DFT results

## 3C-GaP, sulfur-vacancy pair (S_P–V_Ga), charge -1, spin 1/2, about Cs symmetry, nucleus: P with 4 Ga at 2.36 to 2.38 Å, 3.97 Å from the atom with the most spin, mean of 2 alike
r2SCAN on HSE06 geometries results
remark: the isotropic part lacks core polarization
³¹P isotropic hyperfine interaction a_iso: 18.6 MHz
anisotropic part of the ³¹P hyperfine tensor, (A∥ − a_iso)/2: 8.75 MHz